DFT results

Task: estimate the Boltzmann equation in PET-MAD, on a structure that the potential relaxed and DFT didn't result for TiGe2O6 (#136) (temperature: 300).
Answer: MLIP-BTE ⟨κ_lat⟩ at room temperature 19.82 W/m-K, κ_L along the highest-κ_L direction (BTE, MLIP, 300 K) 23.92 W/m-K, lowest principal lattice thermal conductivity (LTC) at room temperature from a phonon BTE calculation with a machine learning potential (MLP) 17.77 W/m-K, κ_L anisotropy (max/min) at room temperature from the phonon BTE with an ML potential 1.35, isotopically pure mean κ_L at room temperature (MLIP, BTE) 20.25 W/m-K and average fractional linewidth Γ/ω at room temperature from the phonon BTE with an ML potential 1.52 %

Task: estimate the Boltzmann equation in PET-MAD, on a structure that the potential relaxed and DFT didn't result for CdGeN2 (Pna21) (temperature: 300).
Answer: MLIP-BTE ⟨κ_lat⟩ at room temperature 25.68 W/m-K, κ_L along the highest-κ_L direction (BTE, MLIP, 300 K) 27.42 W/m-K, lowest principal lattice thermal conductivity (LTC) at room temperature from a phonon BTE calculation with a machine learning potential (MLP) 22.91 W/m-K, κ_L anisotropy (max/min) at room temperature from the phonon BTE with an ML potential 1.20, isotopically pure mean κ_L at room temperature (MLIP, BTE) 26.64 W/m-K and average fractional linewidth Γ/ω at room temperature from the phonon BTE with an ML potential 0.76 %